[RPBE] cubic RuAl [Pm-3m, no. 221], P on Al's site near Al on Ru's site (remark: not checked against measurements; may not be converged with the cell's size): formation energy relative to the P_Ru substitution = -1.18 eV
[optB86b-vdW on r²SCAN geometries] hexagonal V2AlC [P6_3/mmc, no. 194], Y diffusion by exchange with a vacancy, replacing aluminum, with an aluminum-site vacancy as its partner (remark: the same calculation in r2SCAN missed its lab check; an upper bound): diffusion activation energy at constant vacancy concentration = 0.47 eV
[r²SCAN-D4//ωB97X-D3(BJ)] gas-phase dissociative ionization e⁻ + YH(tBu)2 → YH(tBu)⁺ + tBu + 2 e⁻ (remark: not checked against measurements): thermochemical threshold Eth(0 K) = 7.65 eV
[DD-r²SCAN] rutile SnO2 [P42/mnm], Al on Sn's site next to In on Sn's site, in its lowest form at each charge (remark: the pair may not be bound; not checked against measurements): relaxation volume of the defect with charge -2, electron chemical potential at the VBM = -2.1 Å3, defect relaxation volume in charge state -2 at EF = E_CBM = -19.3 Å3, gradient of formation energy against tensile biaxial strain, (001) plane, charge -2, p-type limit (EF at VBM) = 3 meV/%, strain sensitivity of the charged-state formation energy at the VBM, q = -2, uniaxial tensile stress along [100], signed per unit tensile strain = 1 meV/%
[RPBE] cubic Ag [Fm-3m, no. 225], tensile loading in the [100] direction, uniaxial stress state (remark: not checked against measurements; in r2SCAN an instability sets in before the peak): engineering tensile strain at peak stress = 32.5 %
[harmonic transition-state theory on r²SCAN+rVV10//rev-vdW-DF2] reaction Hf(cyclo[CCHCHCHCH])CpCl2* → HfCpCl2* + cyclo[CCHCHCHCH]* on Hf/N-terminated HfN(100) (remark: the same calculation in rev-vdW-DF2 missed its lab check on barriers; the saddle is mainly another motion than the bond's breaking): log10 of the forward rate coefficient in s⁻¹ at 200 °C = -1.1, log10 of the forward rate coefficient in s⁻¹ at 300 °C = 1.3, log10 of the forward rate coefficient in s⁻¹ at 400 °C = 3.1, log10(k_rev/s⁻¹) at 300 °C, per site at unit coverages = 4.5
[rev-vdW-DF2] Hf(N(CH3)2)3 adsorbed on Si-terminated HfSi(210) (axes b < c < a) (remark: this method missed its lab check): ΔE_form (ref. Hf(s), CH4(g), NH3(g), H2(g)) = 1.48 eV
[r²SCAN+rVV10] OH-containing amorphous SiO2 (OH/Si molar ratio 1/6, cell composition Si36O75H6), one CO2 molecule, at one cell's bottleneck, in a ring of 11 Si and 11 O atoms, centred 1.91 Å from the nearest atom of the undisturbed glass, closest contact O to H 2.18 Å, at the transition state (remark: the glass is a bond-switching model): 7th highest guest harmonic frequency in the frozen-host approximation = 200 1/cm, 8th highest guest harmonic frequency in the frozen-host approximation = 140 1/cm
[r²SCAN+rVV10 on r²SCAN geometries] Si0.5Ge0.5(100)-(2×1), with one H on each dimer atom, then modified (H replaced by Cl: 4.9 per nm²), recoil ejection of Cl from the surface, kick along the outward normal to the Cl atom, which has 1 Cl-Ge bond to the surface and is outermost, 1.22 nm² cell at 0 K (remark: not checked against measurements): vertical dissociation energy for removing a neutral chlorine atom at fixed geometry = 3.69 eV
[HSE06] Y/P co-substituted Pca2₁ Hf0.5Zr0.5O2 (Y on 3.12% of cation sites, P on 3.12% of cation sites), mechanically free, single Hf15Zr15YPO64 SQS, monodomain, long axis as 1, polarization as 3, sign of P taken from the fluorite reference (remark: not checked against measurements): piezo coefficient d33 = -1.2 pm/V, piezo coefficient d31 = -5.2 pm/V, piezo coefficient d32 = -2.2 pm/V, piezo coefficient d15 = -3.7 pm/V, piezo coefficient d24 = 6.5 pm/V, effective thin-film piezoelectric constant d33,f, clamped in plane, along c = -3.33 pm/V
[ωB97M-V/C-PCM//B3LYP-D4] the aqueous cleavage of the Ta-O bond of TaO(OH)2-OTaO(OH)2 (a cluster model of Ta2O5) by NH2OH (by its O), 3 further explicit waters, etchant at 1 mol/L, a path on which the metal first binds the new group (remark: this method missed its lab check; includes the metal's uptake of water; the metal may hold too few waters; forms with a further bridge, which can be much lower, were left out): ΔG of the product complex vs. separated reactants (25 °C) = -86.1 kJ mol⁻¹
[PBEsol ΔSCF on r²SCAN geometries] wurtzite ZnO [P63mc], Cu on Zn's site next to interstitial Li, charge 0, atom: Li with 4 O at 1.86 to 2.17 Å, 1 Cu at 2.20 Å and 3 Zn at 2.44 to 2.61 Å, part of the defect (remark: such values missed their lab check, which had only other elements): Li 1s XPS chemical shift vs. Li on the Zn site (q = -1) = 0.82 eV
[r²SCAN ΔSCF] a-InGaZnO (In:Ga:Zn = 3:1:1), In atom (neighbours O at 2.11, 2.13, 2.14, 2.20, 2.22 and 2.41 Å; nearest metal Ga at 2.96 Å), sample 6, generated by quenching, no defect introduced (remark: not checked against measurements; a learned potential made the glass): ΔEB(In 3d) with respect to the pristine-film In average = -0.02 eV
[rev-vdW-DF2] a-InGaZnO4 surface at a coverage of 6.9 OH/nm², band of the symmetric Sn-C stretch of CH3 bonded to Sn (one mode per cell) at the reacting site before the step O-SnMe3* + H2O → O-SnMe2(OH)* + CH4 (earlier: SnMe4 binds at O-H and loses Me as CH4), supercell cross-section 1.2 nm² (remark: such values missed their lab check in r2SCAN+rVV10; one small patch, and a learned potential made the glass): harmonic normal-mode frequency = 477 1/cm
[r²SCAN] amorphous In-Zn oxide (In:Zn = 2:1), O atom (bonded to 3 In and 1 Zn; 3.05 Å from the defect) at an O vacancy holding one H (charge -1; as H on metal; the missing O was bonded to 4 In; nearest metals In at 2.0 Å, In at 2.2 Å, In at 2.3 Å, In at 2.6 Å and Zn at 3.5 Å) (remark: not checked against measurements; a learned potential made the glass; it may ionize in a larger cell; metals trap two of the electrons, and in HSE06 such forms are almost never as stable as charge +1; without the cell's charged background, about 0.2 eV higher per unit of positive charge; with the core hole its sign may differ): initial-state oxygen 1s core-electron binding energy minus its mean value in the film without defects = -0.26 eV, defect-induced initial-state shift in the O 1s binding energy of the same atom = -0.08 eV
[r²SCAN] amorphous In-Zn-O with In:Zn = 1:5, Zn atom (bonded to 4 O; 3.24 Å from the defect) at an O vacancy holding one H (charge -1; as H on metal; the missing O was bonded to 1 In and 3 Zn; nearest metals Zn at 1.7 Å, Zn at 1.9 Å, In at 2.1 Å, Zn at 2.6 Å and Zn at 2.9 Å) (remark: not checked against measurements; a learned potential made the glass; it may ionize in a larger cell; metals trap two of the electrons, and in HSE06 such forms are almost never as stable as charge +1; without the cell's charged background, about 0.2 eV higher per unit of positive charge; with the core hole its sign may differ): initial-state zinc 1s core-electron binding energy minus its mean value in the film without defects = 0.01 eV, defect-induced initial-state shift in the Zn 1s binding energy of the same atom = -0.07 eV
[HSE06] zinc-blende CdTe [F-43m, no. 216], Ag_i, using elemental reference phases for the atomic chemical potentials (remark: a lower state may be missing; not checked against measurements): defect formation energy with EF halfway between the VBM and CBM = 0.60 eV, q minimizing the formation energy E_f(q) at EF = Eg/2 above the VBM = 1 e, formation energy E_f of the defect with charge +1 for a Fermi level at the top of the valence band = -0.18 eV
[LDA] polar orthorhombic (Pca21) Hf0.5Zr0.5O2 with Sr on 3.12% of the cation sites and compensating vacancies on 1.56% of the O sites, (111) epitaxial film, biaxial strain of +3%, alloy modelled by one Zr16Hf15SrO63 SQS, spatially uniform switching by oxygen transit through the metal planes, via Pbcm (remark: the same calculation in r2SCAN+rVV10 missed its lab check; real films switch at far lower fields): homogeneous-switching coercive field from the path's steepest slope, forward = 19.9 MV/cm, intrinsic Ec from the steepest slope of the path (backward) = 17.6 MV/cm
[PBEsol on HSE06 geometries] ZrO2 on SiO2/Si(001), interstitial H (charge -1; 2.7 Å into the amorphous SiO2 from the SiO2/ZrO2 interface nearest the channel's upper face; nearest its centre are H at 0.0 Å, Zr at 1.8 Å and O at 2.7 Å) in a stack (remark: atoms' shifts narrowly missed their lab check; one small model of the interface): initial-state shift in the 1s binding energy of one oxygen atom caused by the defect centered 3.5 Å away = -0.44 eV, initial-state shift in the 2p binding energy of one silicon atom caused by the defect centered 3.6 Å away = -0.15 eV, defect-induced ΔEB(O 1s) (initial state, averaged over 2 atoms 3.6 Å from the defect center) = -0.14 eV, initial-state shift in the 1s binding energy of one oxygen atom caused by the defect centered 3.8 Å away = -0.09 eV, initial-state shift in the 1s binding energy of one oxygen atom caused by the defect centered 4.0 Å away = -0.07 eV, initial-state shift in the 2p binding energy of one silicon atom caused by the defect centered 4.0 Å away = -0.01 eV
[HSE06 on r²SCAN+rVV10 geometries] zinc blende AlN co-doped with 4.17% Ca and 4.17% Ge on the cation sites, unstressed, disorder represented by a single Al44Ca2Ge2N48 quasirandom cell (remark: not checked against measurements): VBM position with the wurtzite VBM as zero, anion-aligned = 0.59 eV, CBM relative to wurtzite CBM (aligned at the anions) = -0.88 eV
[r²SCAN] a-InGaZnO (In:Ga:Zn = 3:2:1), O atom (bonded to 2 In and 2 Ga; 3.85 Å from the defect) at an O vacancy holding two H (charge 0; as two H on metals; the missing O was bonded to 3 In and 1 Ga; nearest metals In at 2.1 Å, Ga at 2.2 Å, In at 2.4 Å, In at 2.4 Å and Ga at 3.7 Å) (remark: such values missed their lab check; a learned potential made the glass): ¹⁷O quadrupolar coupling constant C_Q = -1.27 MHz, EFG asymmetry parameter η = 0.68
[r²SCAN] cubic MgZn3Se4 [P-43m, no. 215], Ti_i, atomically ordered alloy (remark: the spin is unsure; a lower state may be missing): local magnetic moment on the Ti atom in charge state +1, within its PAW sphere = 1.99 μB
[r²SCAN+rVV10//rev-vdW-DF2] dissociation of adsorbed cyclo[C(CH2CH3)(SiI3)CHCHCHCH] into adsorbed EtCp and adsorbed SiI3 on Ni/Si-terminated NiSi(010), with axes b < a < c (remark: not checked against measurements; an adsorbate has partly split): energy of reaction with all species adsorbed separately = -1.80 eV
[r²SCAN on r²SCAN+rVV10 geometries] pristine (0001) facet of hexagonal-phase La2O3, surface O atom (bonded to La, and to C of the adsorbate; 1.8 Å above the adsorbate-free surface's top heavy atom) beside intact adsorbed Mo(CO)6, at a coverage of 0.83/nm² (remark: a bond of the surface opens; a little less sure, as it converged slowly): Bader charge on O in the core-hole state, including the charge of the hole = -0.75 e
[r²SCAN on HSE06 geometries] HfZrO4 [Pc], F on O's site next to F on O's site, polar orthorhombic phase, Hf and Zr in alternate (001) planes, charge +1, spin 1/2, on the O site with 1 Hf and 2 Zr at a mean 2.11 Å and the O site with 2 Hf and 1 Zr at a mean 2.11 Å, about C1 symmetry, nucleus: F with 2 Hf at 2.14 to 2.28 Å and 1 Zr at 2.33 Å, part of the defect, 2.33 Å from the atom with the most spin (remark: this charge is never the stable one): net spin within the atom's Voronoi cell = 0.009 electrons
[transition-state theory on PBEsol with r²SCAN+rVV10's prefactor] a single W adatom on Cu(110) under 1.5% of biaxial compression (remark: not checked against measurements; the adatom is metastable, as it's lower once it enters or rearranges the surface; the adatom is partly embedded, or the surface buckles under it): surface-diffusion hop rate per path, second-lowest-barrier direction, 25 °C = 5.6e-28 s⁻¹, surface-diffusion hop rate per path, second-lowest-barrier direction, 100 °C = 6.2e-20 s⁻¹, surface-diffusion hop rate per path, second-lowest-barrier direction, 250 °C = 9.2e-11 s⁻¹, surface-diffusion hop rate per path, second-lowest-barrier direction, 400 °C = 1.1e-05 s⁻¹
[LC-ωPBE-D3(BJ)/SMD//B3LYP-D4] Si–Ge bond oxidation in SiH2(GeH3)-GeH3 (SiGe model cluster) by aqueous HO2⁻, 6 additional explicit water molecules, 1 M etchant, stepwise oxidation (remark: this method missed its lab check; ωB97M-V's barriers for Ge and SiGe are far above those from measured etch rates): Gibbs free energy of activation ΔG‡ at 25 °C for the greatest climb from the reactants or any previously reached minimum = 87.3 kJ mol⁻¹, decadic logarithm of the Eyring–Polanyi rate per bond in s⁻¹ at 25 °C with etchant at 1 mol dm⁻³ = -2.5
[r²SCAN] 4H-SiC, Ti_Si-N_i complex, 4H, q = -1, Si site (4 × C at 1.88–1.89 Å) + C site (4 × Si at 1.88–1.90 Å) (remark: such values missed their lab check): Si 2p binding-energy shift from the defect-free crystal in the initial-state approximation (average of 2 atoms 2.9 Å from the defect center) = -0.41 eV, C 1s binding-energy shift from the defect-free crystal in the initial-state approximation (average of 2 atoms 3.6 Å from the defect center) = -0.36 eV, Si 2p binding-energy shift from the defect-free crystal in the initial-state approximation (average of 2 atoms 3.7 Å from the defect center) = -0.44 eV
[PBEsol on r²SCAN geometries] cubic ScAl [Pm-3m, no. 221], Pd diffusion by exchange with a vacancy, Sc sublattice, paired with V_Sc, rich limits at the elemental references or the onset of spontaneous vacancy formation, other compounds not considered (remark: the same calculation in r2SCAN missed its lab check; the whole cell distorts, so it may depend on the cell's size; may not be converged with the cell's size; an upper bound; diffusion in real samples may be far faster): Sc-rich activation energy for diffusion via equilibrium vacancies = 2.81 eV, Al-rich activation energy for diffusion via equilibrium vacancies = 1.88 eV
[HSE06] interstitial O near the interface of GeO2 on Ge(001), 0.6 Å into the amorphous GeO2 from interface 1, bonded to 2 Ge at charge 0, bonded to 2 Ge at charge -2 (remark: one site in one model): net spin magnetic moment in charge state -2 = 0.00 μB, nearest-neighbor distance of the O atom, to Ge, charge state -2 = 1.710 angstrom, atomic charge of O in the intrinsic atomic orbital basis, charge state -2 = -0.84 e
[r²SCAN] additional titanium atom in the amorphous HfO2 matrix, q = +3 e, Fermi level in mid-gap, arithmetic mean over the global-minimum sites of the cells (remark: not checked against measurements; a learned potential made the glass; the glass settled further in some cells): E_sol vs. bulk Ti = -2.72 eV, dissolution energy with respect to a free Ti atom = -7.37 eV
[HSE06] interstitial Si near the interface of Si4O5N2 on Si(001), 1.6 Å into the Si from interface 1, bonded to 1 N + 1 O + 1 Si at charge +2, bonded to 2 Si at charge -1, Fermi level at the VBM of Si, against Si (remark: one site in one model; its depth differs with its charge; not checked against measurements): defect formation energy in charge state +2 = 2.29 eV, defect formation energy in charge state -1 = 4.08 eV